Calculated properties

| Crystal | Space group | Theory | Bulk modulus [GPa] | experimental value |
|---|---|---|---|---|
| CaOF | C2/m | PBEsol | 92 | - |
| Pd5AuAg2 | P2/m | EAM (force field) | 158 | - |
| Y4Ti4Pb3Ge | I4mm | PET-OMat-S (machine-learned potential) | 71 | - |
| Sr2MgCu | P4mm | HSE06 | 22 | - |
| chalcopyrite copper gallium disulfide | - | PET-OMAD-S (machine-learned potential) | 83 | bulk modulus = 96 GPa (chalcopyrite) |
| Rb2KTeH | P4/mmm | PET-OMat-S (machine-learned potential) | 14 | - |
| TaW2Mo2 | I4/mmm | EAM (force field) | 269 | - |
| YLuAl2O6 | R-3 | PBEsol | 158 | - |